Simulation summary

crystal, case, theory, remark, result
"hydroxylated monoclinic ZrO2(-111), with 4.5 bridging OH per nm², carrying the product of O-H* + Mo(MeCp)(CO)2(NO) → O-Mo(CO)2(NO)* + MeCpH", "reaction Mo(CO)2(NO)* + H2 → Mo(CO)(NO)(H2)* + CO (with further changes of bonds, with the co-reactant's H-H bond parted), supercell area 1.33 nm², p_gas = 10 Pa", transition-state theory on r²SCAN+rVV10, not checked against measurements; other bonds change too; the reference surface relaxed to a lower form, "base-10 logarithm of the per-site net rate in s⁻¹ at 150 °C, assuming no competing reactions -8.1; base-10 logarithm of the per-site net rate in s⁻¹ at 250 °C, assuming no competing reactions -6.0; base-10 logarithm of the per-site net rate in s⁻¹ at 350 °C, assuming no competing reactions -4.5; base-10 logarithm of the per-site net rate in s⁻¹ at 450 °C, assuming no competing reactions -3.5"
clean TiN(100) surface, "reaction [C2H6N]* + Ru(EtCp)(NC4H4) → EtCp* + [C2H6N]Ru(NC4H4) (Ru(EtCp)(NC4H4) = (ethylcyclopentadienyl)(pyrrolyl)ruthenium) at a full inhibitor layer of bis(dimethylamino)dimethylsilane (bound by SiMe2(NMe2)2 → SiC4H12N* + C2H6N*; 1.1 per nm²), supercell area 1.78 nm², p_gas = 10 Pa", transition-state theory on r²SCAN+rVV10, "not checked against measurements; from a constrained structure, not a true saddle; its electronic state is in doubt; the final products' energy is unknown; with estimated vibrations", "base-10 logarithm of the per-site net rate in s⁻¹ at 150 °C, assuming no competing reactions -37.5; base-10 logarithm of the per-site net rate in s⁻¹ at 250 °C, assuming no competing reactions -30.5; base-10 logarithm of the per-site net rate in s⁻¹ at 350 °C, assuming no competing reactions -25.8"